DFT results

compound	space group	method	remark	result
MgPd2Sn2	Pmmn, #59	DFT (r2SCAN)	-	width of hyperbolic range 0.00 eV; mean interband ε2 from 800 to 2500 nm 30
Sr2Pd	Pnma, #62	DFT (r2SCAN)	metallic, and in good metals electrons carry most of the heat	bulk over shear modulus 3.14; longitudinal sound speed 2.98 km/s; transverse sound speed 1.41 km/s; mean sound speed 1.58 km/s; Debye temperature 148 K; minimum lattice thermal conductivity 0.32 W/(m K)